Computed values

CoAuGeSi (space group Pmn21), (100) surface, 5.4 Å film
functional: RPBE
remark: doubtful: it includes the strain energy of another functional's geometry
γ_surf: 1.12 J m⁻²

MgZr (space group R-3m), (11-20) surface, 7.6 Å film
functional: PET-OMat-S (machine-learned potential)
γ_surf: 1.25 J m⁻²

karrooite (magnesium dititanate), (001) surface, 15.2 Å thick layer
functional: rigid-ion Morse (force field)
γ_surf: 1.41 J m⁻²

(010)-oriented Zn₃CdO₄ surface (space group Cm, no. 8), 5.0 Å thick layer
functional: DFT (PBE)
remark: doubtful: it includes the strain energy of another functional's geometry
γ_surf: 1.00 J m⁻²

InAlP2 (space group P3m1), (11-20) surface, 18.0 Å film
functional: PW91
remark: doubtful: it includes the strain energy of another functional's geometry
γ_surf: 0.60 J m⁻²

(001)-oriented CuAg surface (space group P4/nmm, no. 129), 21.5 Å thick layer
functional: PET-OMat-S (machine-learned potential)
γ_surf: 0.87 J m⁻²

(110)-oriented Al₂CuNi surface (space group P4/mmm, no. 123), 4.1 Å thick layer
functional: DFT (PBE)
remark: doubtful: it includes the strain energy of another functional's geometry
γ_surf: 1.24 J m⁻²

(0001)-oriented ZnPd₃ surface (space group P6₃/mmc, no. 194), 9.0 Å thick layer
functional: DFT (PBE)
γ_surf: 1.23 J m⁻²

In (indium) (space group I4/mmm, no. 139), (101) surface, 16.2 Å thick layer
functional: MACE-MPA-0 (machine-learned potential)
remark: doubtful
γ_surf: 0.31 J m⁻²
experiment: In (I4/mmm): mean surface energy = 0.674 J/m² (high temperature, near melting point)

(010)-oriented SnGeSb₂Te₅ surface (space group Cm, no. 8), 9.2 Å thick layer
functional: r2SCAN+rVV10
remark: doubtful: it includes the strain energy of another functional's geometry
γ_surf: 0.36 J m⁻²

TaWN2 (space group Imm2), (100) surface, 7.2 Å film
functional: DFT (PBEsol)
γ_surf: 2.65 J m⁻²

(101̄0)-oriented ZnCo surface (space group P6₃/mmc, no. 194), 9.0 Å thick layer
functional: PET-OMat-S (machine-learned potential)
γ_surf: 1.07 J m⁻²

(110)-oriented CuNiCo surface (space group I4mm, no. 107), 5.2 Å thick layer
functional: DFT (PBE)
remark: doubtful: it includes the strain energy of another functional's geometry
γ_surf: 2.37 J m⁻²

(112̄0)-oriented CdMgSe₂ surface (space group R3m, no. 160), 4.3 Å thick layer
functional: DFT (PBEsol)
remark: doubtful: it includes the strain energy of another functional's geometry
γ_surf: 0.36 J m⁻²

HfSnO4 (space group Cmmm), (100) surface, 10.1 Å film
functional: DFT (r2SCAN)
γ_surf: 1.28 J m⁻²

GdH3O3 (space group P63/m), (0001) surface, 9.1 Å film
functional: CHGNet 0.3.0 (machine-learned potential)
γ_surf: 0.45 J m⁻²